* Ta₃Nb₂CN₄ in P3m1, neutral C vacancy (V_C), 40-atom cell: r2SCAN mean outward displacement of first-shell atoms from the defect site 0.035 angstrom, displacement d_max of the most displaced host atom 0.038 angstrom
* Pd₄Cu₃As in I4/mmm, As-site Ga (Ga_As), 1 in 4: r2SCAN substitutional energy -1.3 eV
* HfTiPdCu in P4mm: HSE06 density of states within about 0.2 eV of the Fermi energy 0.398 states/eV per atom
* La₃Ru₂Sn₇ in P2/m, Sn-site As (As_Sn) (site 2 of 4), 1 in 14: HSE12s density of states within about 0.4 eV of the Fermi energy 0.504 states/eV per atom
* PbAl₂TiO₆(001) surface in C2/c, 8.3 Å film: PBEsol calculated Eg 2.2 eV
* Sr2Zn3O5 in Immm, (010) surface, 8.4 Å film: HSE12s calculated Eg 3.1 eV
* Sc₂AsS in R3̄m: SevenNet-0 (machine-learned potential) ΔHf -1.6 eV/atom
* Nb3W4Mo4 in C2/m: PET-OMat-S (machine-learned potential) VRH shear modulus G 96.65 GPa, E_VRH 256.4 GPa, ν_VRH 0.326, longitudinal sound speed in the polycrystalline material 5.418 km/s, transverse sound velocity vt of the polycrystalline aggregate 2.751 km/s, ΘD (elastic) 360.4 K
* CoPd₅HfGe₄ in Amm2: r2SCAN calculated density 10.40 g/cc, average nearest-neighbour interatomic distance 2.453 angstrom, lattice parameter a 3.716 angstrom, length of lattice vector b 7.338 angstrom, lattice parameter c 12.41 angstrom, average distance from Co to its 11 nearest neighbors 2.721 angstrom
* TaV₂Mn₃(110) surface in P4/mmm, 8.2 Å film: r2SCAN (remark: doubtful) WF 4.7 eV
* Rb2ReFCl5 in I4mm, neutral F vacancy, 36-atom cell: DD-r2SCANH calculated largest gap near EF 3.777 eV, calculated E_LUMO − E_HOMO 3.777 eV, total spin moment ms of the cell 13 μB
* GaAl₃P₂Sb₂(010) surface in Cm, 8.2 Å film: HISS calculated Eg 1.9 eV
* Au₅Ag₂In₃ in C2/c: MACE-MPA-0 (machine-learned potential) K0 74 GPa
* Ti₄PdS₈ in I4̄m2: PBEsol ΔHf -1.3 eV/atom
* Sc4Ru3Si in P4/mmm: BLYP density of states within about 0.2 eV of the Fermi energy 0.499 states/eV per atom
* Ti3Rh6Sn2Ge in Immm: LDA (VWN) (remark: doubtful: it includes the strain energy of another functional's geometry) excess enthalpy over a mechanical mixture of I4/mmm TiRh₂Sn and I4/mmm TiRh₂Ge -1.023 meV atom⁻¹
* KRbSn₂SO₂ in C2/m: HSE06 V/N 27 Å3/atom
* potassium dithiomolybdate(001) surface in C2/c, 4.1 Å film: HSEsol+SOC electron affinity χ 2.7 eV
* La₂Y₃PdPt in P1̄: OFR2 density of states within about 0.4 eV of the Fermi energy 1.165 states/eV per atom
* Rh4As4TeSe3 in R3: HSE06 ΘD (elastic) 425.0 K
* L12 trinickel silicide, Ni-site In (In_Ni), 1 in 24: r2SCAN-L (remark: doubtful: it includes the strain energy of another functional's geometry) substitutional energy 2.0 eV
* TaWMo₂C₄ in P3m1, neutral Mo vacancy (V_Mo) (site 2 of 2), 32-atom cell, from the pure elements: r2SCAN formation enthalpy 5.7 eV
* Cs₄F₃Br in Pmmm: LDA ΔHf -2.8 eV/atom
* NbSn2S6 in C2/m, sheet, 1 layer: rVV10 cleavage energy 0.4 J/m^2